DFT results

According to TASK, a NH-decorated O vacancy near the interface of Al₂O₃ on an Si(001) substrate (d = 0.2 Å from interface 1 (upper Si(001)/a-Al₂O₃ interface) into amorphous Al₂O₃) (remark: one site in one model; one charge is only metastable; the passivant doesn't stay bonded at the defect; its rebonding leaves an atom further out short of a bond; the same calculation in HSE06 missed its lab check) has a (0/-1) charge transition level above the Si VBM of 1.19 eV, a (0/-2) charge transition level above the Si VBM of 1.25 eV and a (-1/-2) charge transition level above the Si VBM of 1.31 eV.
According to HISS, a missing Si atom close to the HfO₂/Si(001) heterointerface (4.6 Å into the Si from interface 2, the lower (001) face of Si against HfO2, at a site bonded to 4 Si) (remark: one site in one model; the same calculation in HSE06 missed its lab check) has a (+2/0) charge transition level above the Si VBM of 0.07 eV.
According to HISS, a Si vacancy near the interface of Si4O5N2 on Si(001) (1.0 Å into the Si from interface 1, at a site bonded to 1 O + 3 Si) (remark: one site in one model; one charge is only metastable; its rebonding leaves an atom further out short of a bond; the same calculation in HSE06 missed its lab check) has a (+2/+1) charge transition level above the Si VBM of -0.22 eV.
At the TASK level, missing O atom near the interface of a HfSiO₄ film on Si(001) (within the amorphous HfSiO₄ layer, 4.0 Å from its boundary with the upper (001) face of Si (interface 1), 2 Hf and 1 Si in the site's first coordination shell) (remark: one site in one model; one charge is only metastable; includes a wider rearrangement of the stack; a nearby site is lower; a lower state of another sort isn't counted; the defect moves or rebonds away from this site; not converged with the cell's size; a lower structure may be missing; the same calculation in HSE06 missed its lab check) shows a (+2/+1) charge transition level above the Si VBM of -0.07 eV.
According to r2SCAN meta-GGA, missing O atom near the interface of a SiO₂ film on Si(110) (within a-SiO₂, 3.4 Å beyond interface 2, first shell of 2 Si) (remark: one site in one model; one charge is only metastable; its rebonding leaves an atom further out short of a bond; the same calculation in HSE06 missed its lab check) has a (+2/0) charge transition level above the Si VBM of -0.42 eV.
At the HISS level, interstitial H near the interfaces of ZrO₂ over SiO₂ on Si(001) (0.7 Angstrom into the amorphous SiO₂ layer from interface 2, the first SiO₂–ZrO₂ interface, bonded to 1 O at charge +1, to 2 Zr at charge -1) (remark: one site in one model; one charge is only metastable; the H stays a proton, with its electrons on the stack's own atoms; its depth differs with its charge; the same calculation in HSE06 missed its lab check) shows a (0/-1) charge transition level above the Si VBM of -0.08 eV.
At the TASK level, interstitial O near the interface of Si2N2O on Si(001) (4.4 Å into the amorphous Si2N2O from interface 1, bonded to 2 Si at charge 0, bonded to 3 Si at charge -2) (remark: one site in one model; one charge is only metastable; includes a wider rearrangement of the stack; the same calculation in HSE06 missed its lab check) shows a (0/-1) charge transition level above the Si VBM of 2.13 eV.
At the TASK level, a vacant O site near the interface of the Hf₀.₅Zr₀.₅O₂/SiO₂ stack on the (001) face of Si (0.2 Å into the Si from interface 4, the lower (001) face of Si against SiO2, at a site bonded to 2 Si) (remark: one site in one model; one charge is only metastable; the same calculation in HSE06 missed its lab check) shows a (0/-1) charge transition level above the Si VBM of 2.62 eV, a (0/-2) charge transition level above the Si VBM of 1.96 eV and a (-1/-2) charge transition level above the Si VBM of 1.30 eV.
At the HSE06 hybrid DFT level, a V_N carrying 2 extra H atoms near the Si₃N₄/Si(001) heterointerface (distance from interface 1 into the amorphous Si₃N₄: 0.3 Å) (remark: one site in one model; a metastable level; the passivant doesn't stay bonded at the defect; a nearby site is lower; a lower state of another sort isn't counted; includes a wider rearrangement of the stack; this method missed its lab check) shows a (0/-1) charge transition level above the Si VBM of 0.12 eV.